[hybrid DFT (HSE06)] PtY₃(100) surface (Pnma, orthorhombic), 3.5-Å-thick slab (remark: doubtful: the run may have ended in a false, metastable or unconverged electronic or spin state): E_vac − E_F = 2.41 eV